1. PtMoO5(10-3) slab in P2_1/c: r2SCAN meta-GGA specific surface energy 0.96 J/m2